Q: What does r2SCAN meta-GGA give for Ag2SbTeSe4 (C2/c)?
A: The states at the Fermi level is 0.36 per eV per atom.

Q: What does r2SCAN meta-GGA give for orthorhombic Ba1 Ga3 Pt2 (Cmcm)?
A: The states at the Fermi level is 0.37 per eV per atom.

Q: What does r2SCAN meta-GGA give for monoclinic C1 Cl2 La4 N1 (P2/m)?
A: The states at the Fermi level is 0.32 per eV per atom.

Q: What does r2SCAN meta-GGA give for orthorhombic Si3 Sr3 Zn2 (Cmcm)?
A: The states at the Fermi level is 0.50 per eV per atom.

Task: estimate the r2SCAN meta-GGA result for La2Co2In (Cmmm).
Answer: states at the Fermi level 0.47 per eV per atom

Q: What does r2SCAN+rVV10 give for monoclinic Nb6 Se2 Te1 (C2/m)?
A: The states at the Fermi level is 0.66 per eV per atom.

Task: estimate the r2SCAN meta-GGA result for tetragonal Cu1 Mg5 Zn4 (P4/mmm).
Answer: states at the Fermi level 0.31 per eV per atom

Task: estimate the r2SCAN meta-GGA result for tetragonal Ag1 As2 Y1 (I4/mmm).
Answer: states at the Fermi level 0.20 per eV per atom

Task: estimate the r2SCAN+rVV10 result for orthorhombic Bi3 Sr2 Zn2 (Cmcm).
Answer: states at the Fermi level 0.17 per eV per atom

Task: estimate the r2SCAN meta-GGA result for orthorhombic Co1 Rh2 Sr2 (Immm).
Answer: states at the Fermi level 0.57 per eV per atom

Task: estimate the r2SCAN meta-GGA result for WC-type hafnium monosulfide (P-6m2).
Answer: states at the Fermi level 0.057 per eV per atom

Task: estimate the r2SCAN meta-GGA result for hexagonal Cu1 Mg3 Ru2 Sn3 (P-62m).
Answer: states at the Fermi level 0.41 per eV per atom